Computed values

compound; method; remark; migration energy of the substitutional thorium–iridium vacancy complex [eV]
bulk diffusion of Th in fcc Ir; r2SCAN meta-GGA; this method missed its lab check; 2.54